Simulation summary

compound	space group	theory	result
Cl9Cs3Lu2	R-3c, #167	HSE06	calculated least direct gap 6.51 eV; calculated band gap with spin-orbit coupling 6.49 eV
CoGe2IrNb2	Pm, #6	HSE06	calculated least direct gap 1.47 eV; calculated band gap with spin-orbit coupling 1.38 eV; calculated least direct gap with spin-orbit coupling 1.40 eV
RuSSe	Fdd2, #43	r2SCAN	calculated least direct gap 1.24 eV
Sr2HIO6	P1	HSE06	calculated least direct gap 4.41 eV; calculated band gap with spin-orbit coupling 4.41 eV; calculated least direct gap with spin-orbit coupling 4.41 eV
C11H9CeN2O7	P-1	HSE06	calculated least direct gap 3.25 eV
YZnInTe3	Cmcm	HSE06	calculated least direct gap 1.58 eV; calculated band gap with spin-orbit coupling 1.33 eV; calculated least direct gap with spin-orbit coupling 1.48 eV
C19H17NS2	P-1, #2	r2SCAN+rVV10	calculated least direct gap 3.24 eV
O6PaTlW	Imma, #74	HSE06	calculated least direct gap 3.45 eV; calculated band gap with spin-orbit coupling 3.25 eV; calculated least direct gap with spin-orbit coupling 3.35 eV
Sr3HgPtO6	R-3c	r2SCAN	calculated least direct gap 1.67 eV; calculated band gap with spin-orbit coupling 1.41 eV
CrN2Sc	R-3m, #166	HSE06	calculated least direct gap 2.51 eV
Co3F5O	P-1, #2	HSE06	calculated least direct gap 2.65 eV
K2LiNbO4	P21/c, #14	HSE06	calculated least direct gap 5.94 eV; calculated band gap with spin-orbit coupling 5.94 eV
Ca2La2MgO12Ti3	P21/c, #14	HSE06	calculated least direct gap 3.51 eV; calculated band gap with spin-orbit coupling 3.50 eV
Mg2SeTe	I-42d, #122	HSE06	calculated least direct gap 3.27 eV; calculated band gap with spin-orbit coupling 3.08 eV; calculated least direct gap with spin-orbit coupling 3.08 eV
Fr2BaAm2O7	I4/mmm	HSE06	calculated least direct gap 2.76 eV
Cl3Cs4I	Cmmm, #65	HSE06	calculated least direct gap 5.26 eV; calculated band gap with spin-orbit coupling 5.01 eV; calculated least direct gap with spin-orbit coupling 5.01 eV